Calculated properties

Crystal; System; Method; Remark; Core-level In 3d5/2 binding-energy shift (relative to the substrate's own line) [eV]; Initial-state part of the In 3d5/2 shift (relative to the substrate's own line) [eV]; Final-state (screening) part of the In 3d5/2 shift (relative to the substrate's own line) [eV]
fluorinated bixbyite In2O3(111), with 3.4 bridging F per nm²; "surface In atom (bonded to 5 O, and to O of the adsorbate; 1.5 Å below the adsorbate-free surface's top heavy atom) beside reacted acetylacetone (enol) (split into C5H7O2 (on In) and H (on O)), coverage 0.56 per nm²"; r2SCAN ΔSCF on r2SCAN+rVV10 geometries; "its lab check passed, but had no case like this; other products may be lower"; 0.61; 0.52; 0.09